{"formula": "α-cristobalite SiO2(101) with 4.9 single silanols per nm²", "case": "band of the Si-O stretch of OH bonded to Si (mixed with the motion of the slab's own bonds; the higher in wavenumber of 2 such; 2 modes per cell) at the reacting site after the step O-SiMe3* + SiCl4 → O-SiCl3* + SiMe3Cl (earlier: SiMe3(NMe2) binds at O-H and loses NMe2 as HNMe2), 1.6 nm² cell", "xc": "r2SCAN+rVV10", "remark": "not checked against measurements; the product may have lower forms", "infrared intensity I⊥ (per cell, field perpendicular to the surface plane) [km/mol]": 20}